{"compound": "Ta9VMo6", "space_group": "P4mm", "system": "middle pair", "method": "r2SCAN meta-GGA", "closest separation of the V atom pair [Å]": 4.533}
{"compound": "Ti7VMo4Co4", "space_group": "Fd-3m", "system": "far pair", "method": "r2SCAN meta-GGA", "closest separation of the V atom pair [Å]": 5.256}
{"compound": "monoclinic Ta16V2N9", "space_group": "C2/m", "system": "two dopants in close proximity", "method": "r2SCAN meta-GGA", "closest separation of the V atom pair [Å]": 2.936}
{"compound": "triclinic Be6Nb8V", "space_group": "P1", "system": "two dopants in close proximity", "method": "r2SCAN meta-GGA", "closest separation of the V atom pair [Å]": 2.882}
{"compound": "hexagonal VIn7Se8", "space_group": "P-6m2", "system": "two dopants in close proximity", "method": "r2SCAN+D3(BJ)", "closest separation of the V atom pair [Å]": 1.896}